DFT results

Hf4CuZn (P4/mmm), (110) surface, 6.7 Å film
functional: TM
remark: doubtful: it includes the strain energy of another functional's geometry
surface energy per unit area: 2.32 J m-2

Sn2HfF8, gallium on the tin site in a sheet, substituted fraction x = 1/8
functional: HSE06
theoretical largest eigenvalue gap in the neighborhood of the Fermi level: 2.512 eV
theoretical energy of the lowest unoccupied state relative to the highest occupied state: 2.512 eV
total spin moment per cell: 1 μ_B

SeS (selenium monosulfide) (P212121)
functional: r2SCAN+D3(BJ)-ATM
theoretical largest eigenvalue gap in the neighborhood of the Fermi level: 1.448 eV
theoretical energy of the lowest unoccupied state relative to the highest occupied state: 1.448 eV

La2YSc (Cm), neutral lanthanum vacancy (site 2 of 2), 36-site supercell, all Δμ = 0 relative to the elemental phases
functional: r²SCAN
remark: doubtful: it includes the strain energy of another functional's geometry
E_form: 1.22 eV

TaVSi2As2 (P4mm), chromium on the vanadium site, substituted fraction x = 1/4
functional: r²SCAN
density of states within about 0.4 eV of the Fermi energy: 0.273 states/eV per atom
spin polarization ratio near the Fermi energy: 10.83 %
total spin moment per cell: 1.375 μ_B
largest atomic spin magnetic moment: 1.672 μ_B

La6C2BiSb (Fm-3m)
functional: PBEsol
longitudinal sound speed in the polycrystalline material: 4.080 km/s
v_t (polycrystal): 2.353 km/s
Debye temperature Θ_D from the average sound velocity: 259.1 K

TiCuAgF8 (P3m1)
functional: rSCAN
remark: doubtful: it includes the strain energy of another functional's geometry
formation energy from the elements: -2.38 eV atom⁻¹

SnBiSbTe4, neutral tin on the antimony site in a sheet, 28-site supercell, all Δμ = 0 relative to the elemental phases
functional: HSE06
remark: doubtful: it includes the strain energy of another functional's geometry
E_form: 0.01 eV

ordered Mg0.5Hg0.5S (R-3m), antimony on the sulfur site, substituted fraction x = 1/14
functional: PET-OMat-S (machine-learned potential)
substitutional energy: 2.47 eV

In6P3As2Sb (P1), tellurium on the arsenic site, substituted fraction x = 1/6
functional: PBEsol
remark: doubtful
substitutional energy: 0.36 eV

La3Y3PSb5 (P1)
functional: PET-OMat-S (machine-learned potential)
v_t (polycrystal): 2.261 km/s
Debye temperature Θ_D from the average sound velocity: 238.3 K

Sc4LiAg3Se8 (I-4)
functional: PET-OMat-S (machine-learned potential)
v_t (polycrystal): 2.264 km/s
Debye temperature Θ_D from the average sound velocity: 268.8 K

ordered Ba0.5Sr0.5TiSn2O6 (I4mm)
functional: AM05
remark: doubtful: it includes the strain energy of another functional's geometry
excess enthalpy over a mechanical mixture of P4mm BaTiSn2O6 and P4mm SrTiSn2O6: 1.753 meV per atom

BaZnGa (P63/mmc), (11-20)-oriented surface, film thickness 8.7 Å
functional: HSE06
workfunction: 2.84 eV

Mg4ScZn5 (P4/mmm)
functional: AM05
remark: doubtful: it includes the strain energy of another functional's geometry
formation energy from the elements: -0.07 eV atom⁻¹

ScHfCoZn (P4mm)
functional: PET-OMat-S (machine-learned potential)
average volume per atom: 17.0 Å3/atom

ZrSe2I2, tellurium on the selenium site (site 1 of 2) in a sheet, substituted fraction x = 1/12
functional: HSEsol
remark: doubtful
electron affinity χ: 4.29 eV

Ti2Pt3Se10 (C2/m), nanosheet, 1L nanosheet
functional: HSE06+D3(BJ)
theoretical band-gap energy: 0.80 eV

SiP (silicon phosphide) (R-3m), nanosheet, 2L
functional: r2SCAN+D3(BJ)
cleavage energy: 0.33 J m-2

InGe6Te8 (R-3), sheet, 2 layers
functional: HSE06
density of states within about 0.2 eV of the Fermi energy: 0.428 states/eV per atom

Mg6Ir (Cmcm), neutral iridium vacancy, 42-atom cell, Ir-rich growth conditions
functional: PBEsol
E_form: 1.74 eV

Zr3SnO8 (P-43m)
functional: PBEsol
longitudinal sound speed in the polycrystalline material: 6.760 km/s
v_t (polycrystal): 2.891 km/s
Debye temperature Θ_D from the average sound velocity: 436.8 K

Ba3NiSb2O9 (P-3m1), neutral Sb vacancy, 30-atom cell
functional: PBEsol
remark: doubtful: the moment doesn't fit the electron count, so bands are partly filled on this k-mesh
density of states within about 0.4 eV of the Fermi energy: 0.585 states/eV per atom
spin polarization ratio near the Fermi energy: -29.72 %
total spin moment per cell: 2.333 μ_B
largest atomic spin magnetic moment: 0.520 μ_B

POF (P21), neutral fluorine vacancy, 36-site supercell, all Δμ = 0 relative to the elemental phases
functional: rVV10
E_form: 4.40 eV